First-principles data

Formula	Space group	System	Functional	Result
Fe2NiPt	Pmmm	-	PBEsol	heat of formation -0.12 eV/atom
La2PbSn5	Pmmm	-	r²SCAN	theoretical bandgap energy 0.00 eV
WS2	-	ultrathin sheet, two monolayers stacked with a 180° twist, sulfur above sulfur	PBE+D3(BJ)	ionisation energy 5.47 eV
Sn2SSe	P4/mmm	-	PBEsol	theoretical bandgap energy 0.00 eV